reaction Ru(CH3)Cp(CO)2(g) + 8 CH3CH(CH3)OH(g) → Ru(s) + 8 CH3C(CH2)OH(g) + 2 CO(g) + 6 CH4(g)
functional: CCSD(T) with measured sublimation enthalpies
enthalpy of reaction at 298 K: 3.97 eV

the reaction Mo(PhMe)2(g) + 3 (CH3)3CNH2(g) → Mo(s) + 3 CH3C(CH2)CH3(g) + 3 CH3CN(g) + 4 C2H4(g)
functional: ωB97M(2) with measured sublimation enthalpies
remark: the same calculation in ωB97M-V missed its lab check
enthalpy of reaction at 298 K: 5.84 eV